DFT results

[r2SCAN] BaLaFe2O5 (space group No. 123): volume = 13 Å³ per atom
[r2SCAN+rVV10 with HSE06 band edges] ZnS (110) [F-43m] on SnWO4 (010) [Pnna]: valence offset (film less substrate) = 0.107 eV, conduction offset (film less substrate) = 1.73 eV
[r2SCAN] Hf3Nb2AlSn3 (space group P63/mcm): formation energy = -0.4 eV per atom
[r2SCAN+rVV10 with HSE06 band edges] Y3TaO7 (010) [C222_1] on HfO2 (100) [Pca2_1]: valence offset (film less substrate) = 1.81 eV, conduction offset (film less substrate) = 0.832 eV
[r2SCAN+rVV10 with HSE06 band edges] AcH2 (110) [Fm-3m]/LiF (100) [Fm-3m] stack (remark: this method failed a lab check: a barrier's change between two metals on one substrate): electron barrier = 3.81 eV, hole barrier = 8.04 eV
[PBEsol] LuIr3Ga2(11-21) surface (space group No. 191): work function = 4.6 eV
[r2SCAN+rVV10] Fm-3m BaTe(100) on Cmce P(010): work of separation = 0.415 J/m², shortest distance across = 3.40 Å, interface dipole = -0.454 eV
[HSE06 + spin-orbit coupling] In0.3125Ga0.6875As0.6875P0.3125/In0.4375Al0.5625P on GaAs(001): electron barrier from the first layer into the second = 0.172 eV, hole barrier from the first layer into the second = 0.760 eV, calculated first layer's gap = 1.24 eV, calculated second layer's gap = 2.18 eV
[r2SCAN] HfNF (space group No. 14): density = 9.49 g/cm³, energy above competing phases = -53 meV/atom, cohesive energy = 6.89 eV/atom
[r2SCAN+rVV10 with HSE06 band edges] Ca3AsN (110) [Pnma] on ScPO4 (100) [I4_1/amd]: valence offset (film less substrate) = 5.52 eV, conduction offset (film less substrate) = 0.439 eV
[r2SCAN] Ti5Ge3 on top of GaP (001): interface energy = 0.283 J/m²
[r2SCAN+rVV10 with HSE06 band edges] Li2S (111) [Fm-3m] on Mg2Sn (111) [Fm-3m]: valence offset (film less substrate) = -3.51 eV, conduction offset (film less substrate) = 0.771 eV